DFT results

- ordered In0.5Ga0.5P (Pmc2_1), Pm order with 67% unlike pairs: DFT-LDA calculated band gap 0.64 eV; vs measured: In0.5Ga0.5P (phase not stated): band gap 1.8 eV
- NbMoCr2N2 (P4mm): GGA-PBE ΔH_f -0.53 eV/atom